DFT results

Calculations on a Sc antisite on the In site in rhombohedral ScInO$_{3}$ (R$\bar{3}$) (growth conditions most conducive to defect formation) with r2SCAN with HSE06 band edges yield a formation energy with Fermi level at valence band top (charge 0) of 0.05 eV.
With r2SCAN with HSE06 band edges, we obtain for a Gd-for-Ag substitution in monoclinic AgGeSiP$_{3}$ (Cm) (growth conditions most conducive to defect formation) (remark: further charges may be stable) a formation energy with Fermi level in mid gap of 2.55 eV.
With r2SCAN with HSE06 band edges, we obtain for a Ca vacancy in cotunnite-type CaF$_{2}$ a zero phonon line (electron capture at charge -1) of 6.92 eV, a relaxation energy (electron capture at charge -1) of 2.89 eV, a mean phonon energy (electron capture at charge -1) of 49 meV, a lower bound on the Huang Rhys factor (electron capture at charge -1) of 58.6, a classical barrier to nonradiative capture (electron capture at charge -1) of 1.40 eV and an emission peak if radiative (electron capture at charge -1) of 4.03 eV.
With r2SCAN with HSE06 band edges, we obtain for a Cr-for-Sc substitution in trigonal ScTiSbO$_{6}$ (P$\bar{3}$1c) an emission width at 300 K (electron capture at charge +1) of 0.59 eV.
With r²SCAN, we obtain for the (100) surface of CaMgOS (Pca21) (ending in Mg over O) an outer atoms move out from slab middle (Mg) of -0.27 Å.
Calculations on η-Ti$_{4}$Ni$_{2}$O (100) (Ti$_{2}$O$_{2}$-terminated, with 2 Ni beneath) with r²SCAN yield a work function of 3.4 eV.
With r2SCAN+U, we obtain for cubic Ba$_{2}$CoUO$_{6}$ (111) (Fm$\bar{3}$m) (terminated by a half-occupied layer of Co, with BaO$_{3}$ beneath, from the bulk band edges) an ionization energy of 4.5 eV.
With r2SCAN with HSE06 band edges, we obtain for C on N's site in NaPO3NH3 (P63) an emission width at 300 K (electron capture at charge 0) of 1.50 eV.
Calculations on BaSi2-type SrGe$_{2}$ (101) (SrGe$_{2}$-terminated, with Ge beneath) with r²SCAN yield an outer atoms move out from slab middle (Sr) of -0.55 Å and an outer atoms move out from slab middle (Ge) of 0.09 Å.
With r2SCAN with HSE06 band edges, we obtain for a Cl-for-O substitution in tetragonal Na$_{5}$Pr$_{4}$Si$_{4}$O$_{16}$F (I$\bar{4}$) (Wyckoff position 8g (0.11, 0.38, 0.03), chemical potential limit giving the lowest defect formation energy) a formation energy with Fermi level at valence band top (charge +1) of -2.03 eV, a formation energy with Fermi level at valence band top (charge 0) of 3.14 eV and a formation energy with Fermi level at valence band top (charge -1) of 7.99 eV.
With r²SCAN, we obtain for the (0001) surface of Fe6Si (R-3m) (ending in half a plane of Si over Fe) a moment within spheres of topmost atoms (Fe) of 2.91 μB.
With HSE, we obtain for a N-for-S substitution in orthorhombic SiSeS (Cmmm) (remark: further charges may be stable) a transition level above valence band (0/-1) of 0.97 eV and a transition level below conduction band (0/-1) of 2.07 eV.